Task: estimate the r2SCAN with HSE06's shift result for amorphous 60ZrO2-40SiO2 (mol%) (remark: a learned potential made the glass).
Answer: calculated Tauc gap 5.50 eV and refractive index at 633 nm 1.881